{"compound": "orthorhombic Ca₅PtAg₂", "space_group": "Pbam, orthorhombic", "method": "r2SCAN", "energy of formation [eV per atom]": -0.4}